DFT results

r2SCAN-D4//ωB97X-D3(BJ) predicts that the gas-phase ligand exchange Ir(Me-amd)(CO)2 + SiH3N(CH3)2 → Ir(N(CH3)2)(CO)2 + SiH3N(C(CH3)(NCH3))(CH3) (Me-amd: N,N'-dimethylacetamidinate) (remark: not checked against measurements; a far lower saddle may exist) has a transition-state enthalpy at 298 K (relative to the separated reactants, singlet path, step 1 of 2) of 23.6 kJ/mol.

collision-limit rate theory on PBE0-D3(BJ)//ωB97X-D3(BJ) predicts that the gas-phase proton-transfer reaction SnCl2 + CH3CH2OH → Sn(CH3CH2O)Cl + HCl (remark: the same calculation in ωB97M-V missed its lab check on rates; no saddle was found, and the real rate may be far lower) has a log10 of an upper bound on the rate constant in cm³ molecule⁻¹ s⁻¹ (100 °C, high-pressure limit) of -17.9, a log10 of an upper bound on the rate constant in cm³ molecule⁻¹ s⁻¹ (200 °C, high-pressure limit) of -16.3, a log10 of an upper bound on the rate constant in cm³ molecule⁻¹ s⁻¹ (300 °C, high-pressure limit) of -15.2 and a log10 of an upper bound on the rate constant in cm³ molecule⁻¹ s⁻¹ (400 °C, high-pressure limit) of -14.5.

HSE06 ΔSCF on r2SCAN geometries predicts that a tellurium-on-oxygen substitution in baddeleyite (zirconium dioxide) (charge +2, on the O site with 3 Zr at 2.05 to 2.16 Å, atom: Te with 3 O at 2.17 to 2.64 Å and 7 Zr at 2.63 to 3.62 Å, part of the defect) (remark: such values missed their lab check, which had only other elements) has a core-level Te 3d binding-energy shift (relative to Te on O's site at charge 0) of 2.50 eV.

PBEsol on HSE06 geometries gives the silicon–nitrogen complex (Si(Ga)–N(i)) in wurtzite gallium(III) nitride (charge +1, spin 1/2, about Cs symmetry, nucleus: Ga with 4 N at 1.96 Å, 2.9 Å from the atom with the most spin) (remark: the sign means little, as η is near 1) a quadrupole coupling eQVzz/h of ⁶⁹Ga of 3.80 MHz.

one-shot HSE06 on r2SCAN+rVV10 orbitals and geometries predicts that a freestanding corundum-type Al2O3 (α phase, R-3c) nanosheet with (0001) faces and a thickness of 7 cation layers (indexed on a 4.8 × 4.8 × 13.0 Å cell, 2×2 cell, bare, doped with 2 N for O and 1 O vacancy per 78 Å² cell, dopants in the second cation layer) (remark: not checked against measurements; includes a move of the O vacancy to the surface) has a solution energy (taking up NH3 and giving off H2O) of 3.510 eV per N.

HSE06 predicts that the sulfur–tungsten complex (S(O)–W(Hf)) in m-hafnia (charge -1, spin 3/2, on the O site with 3 Hf at a mean 2.08 Å, about C1 symmetry, nucleus: Hf with 7 O at 2.05 to 2.31 Å, 3.13 Å from the atom with the most spin) (remark: hardly checked against measurements for such a metal; the isotropic part lacks core polarization) has an isotropic ¹⁷⁷Hf hyperfine coupling a of 5.95 MHz and an axial ¹⁷⁷Hf hyperfine coupling b (A∥ = a + 2b) of -0.13 MHz.

HSE06 on r2SCAN geometries predicts that N_Si at the Si core of the basal-plane 90° Shockley partial dislocation in silicon carbide (SiC) in P63mc, No. 186 (4H polytype, Burgers vector 1/3⟨1-100⟩, line along ⟨11-20⟩, glide plane (0001), core structure: glide set, with the single-period reconstruction, one defect per 12.3 Å of line) (remark: the same calculation in r2SCAN missed its lab check in Si; the clean core has a lower form, which was corrected for) has a binding energy to the dislocation (positive if they attract, Fermi level at mid-gap, charge 0 at the core and +1 in the bulk) of 3.18 eV, a binding energy to the dislocation (positive if they attract, charge +1) of 2.73 eV, a binding energy to the dislocation (positive if they attract, charge 0) of 3.44 eV and a binding energy to the dislocation (positive if they attract, charge -1) of 3.73 eV.

HSE06 ΔSCF gives an N atom (bonded to 4 Ga at 1.90 to 2.00 Å; 2.3 Å from the defect's centre; 6.2 Å into the GaN from the interface at the N face (000-1) of GaN) at interstitial H (charge -1; 4.9 Å into the GaN from the interface at the N face (000-1) of GaN) in a stack of Al2SiO5-on-GaN heterostructure with (0001) substrate orientation (remark: atoms' shifts narrowly missed their lab check; one small model of the interface) a core-level N 1s binding-energy shift (relative to the mean line inside the GaN without the defect) of -0.58 eV.

r2SCAN ΔSCF on r2SCAN+rVV10 geometries gives a C atom (in C12H31GaN3; bonded to 3 H and C; C-C 1.53 Å; one of 5 alike) of reacted Ga(NEt2)3 (turned into C12H31GaN3 (with H from the slab, on O)) on silanol-terminated SiO2 (α-cristobalite, (101) face) with 4.9 single ≡Si–OH sites per nm² (coverage 0.61 per nm²) (remark: not checked against measurements; other products may be lower) a core-level C 1s binding-energy shift (relative to C bonded to 3 H and C in gaseous Ga(NEt2)3) of 0.25 eV, an initial-state part of the C 1s shift (relative to C bonded to 3 H and C in gaseous Ga(NEt2)3) of 0.72 eV and a final-state (screening) part of the C 1s shift (relative to C bonded to 3 H and C in gaseous Ga(NEt2)3) of -0.47 eV.

RPBE//rev-vdW-DF2 predicts that the reaction SiH3Cl* → SiH2Cl* + H* on Si-terminated Mo3Si(110) precovered with 3.0 CO per nm² (1.35 nm² cell) (remark: not checked against measurements) has a reaction energy (each species adsorbed separately) of 0.25 eV.

harmonic transition-state theory on rev-vdW-DF2 predicts that the reaction Al(acac)I* → Al(acac)* + I* on Al-terminated NiAl(100) (acac: acetylacetonate) (remark: this method missed its lab check on barriers; close to its periodic image, so may depend on the cell's size) has a log10 of the forward rate constant in s⁻¹ (200 °C) of 8.5, a log10 of the forward rate constant in s⁻¹ (300 °C) of 9.3, a log10 of the forward rate constant in s⁻¹ (400 °C) of 9.9 and a log10 of the backward rate constant in s⁻¹ (300 °C, per site at unit coverages) of 10.3.

PBEsol predicts that palladium at an interstitial site in anatase titania (in the lowest form on its migration path) (remark: not checked against measurements) has a lowest principal value of the elastic dipole (positive if it expands the crystal) (charge +2, Fermi level at the valence band top) of 10.1 eV, a middle principal value of the elastic dipole (positive if it expands the crystal) (charge +2, Fermi level at the valence band top) of 13.1 eV and a highest principal value of the elastic dipole (positive if it expands the crystal) (charge +2, Fermi level at the valence band top) of 13.1 eV.

rev-vdW-DF2 gives the surface reaction CCHC(ads) → CHC(ads) + C(ads) on carbon-covered Rh(111) (4.0 C atoms/nm²) (1.01 nm² cell) (remark: not checked against measurements; the layer rearranges into a higher form than its reference, and a lower one may exist) a reaction energy (each species adsorbed separately) of 0.57 eV.

DD-r2SCAN gives a beryllium-vacancy complex (Be(C)–V(C)) in diamond (carbon) (net spin 0 μB at charge 0 and 1 μB at charge -1) (remark: such values missed their lab check) a vertical emission energy if radiative (electron capture at charge 0) of 3.29 eV, a vertical photoionization energy (electron release from charge -1) of 3.84 eV, a vertical emission energy if radiative (hole capture at charge -1) of 1.75 eV and a vertical photoionization energy (hole release from charge 0) of 2.29 eV.

HSE06 on r2SCAN geometries predicts that an O atom (bonded to 3 In; 2.89 Å from the defect) at an O vacancy holding two H (charge 0; as two H on metals; the missing O was bonded to 3 In; nearest metals In at 1.8 Å, In at 2.2 Å, In at 2.3 Å, In at 3.1 Å and In at 3.3 Å) in a-InZnO (In:Zn = 5:1) (remark: such values missed their lab check; a learned potential made the glass; includes a lasting rearrangement of the glass) has a quadrupole coupling C_Q of ¹⁷O of 5.99 MHz.

rev-vdW-DF2 predicts that the band of the up-and-down vibration of H bonded to three Mo (mixed with the in-plane vibration of H bonded to three Mo; one mode per cell) at the reacting site after the step NH2* → NH* + H* (earlier: NH2 is adsorbed alone) on Mo(110) with no preadsorbed species (1.1 nm² cell) (remark: such values missed their lab check in r2SCAN+rVV10; the product may have lower forms) has a harmonic wavenumber of 1188 cm-1.